Computed values

According to HISS, O vacancy near the amorphous HfO₂/amorphous In₂O₃ interface (2.0 Å deep in a-HfO₂, measured from interface 1) (remark: one site in one model; one charge is only metastable; a lower structure may be missing; the same calculation in HSE06 missed its lab check) has a +2/0 trap level above the valence band edge of amorphous In₂O₃ of 3.77 eV.